{"compound": "HgPb₃S₃Te", "space_group": "No. 25", "method": "SevenNet-0 (machine-learned potential)", "lowest optical-branch frequency at the BZ center (negative for an imaginary mode) [cm-1]": -29.63}
{"compound": "InSc₂Zr", "space_group": "No. 123", "method": "HISS", "lowest optical-branch frequency at the BZ center (negative for an imaginary mode) [cm-1]": 115.4}
{"compound": "Cu₆MoTi₂", "space_group": "No. 191", "method": "GGA-PBEsol", "lowest optical-branch frequency at the BZ center (negative for an imaginary mode) [cm-1]": 92.82, "phonon resistivity ρ_ph perpendicular to c at T = 300 K [μΩ-cm]": 32.60, "c-axis electron-phonon resistivity at 300 K [μΩ-cm]": 10.71, "dimensionless electron–phonon coupling λ_el-ph": 0.236, "electronic MFP λ_e (T = 300 K) [nm]": 7.880}
{"compound": "As₂Ga₄GeSe", "space_group": "No. 121", "system": "on the lattice of Ga4GeSb2Se", "method": "GGA-PBEsol", "lowest optical-branch frequency at the BZ center (negative for an imaginary mode) [cm-1]": 74.11}